DFT results

## [Fe(C$_{6}$H$_{4}$O$_{2}$)$_{3}$]³⁻ in aqueous solution, octahedral, sextet, ligand bound by 6 phenolic O; ligand, in any protonation state: catecholate
B3LYP-D4/C-PCM with no outer waters results
Fe–O_phenolic distance: 2.051 Å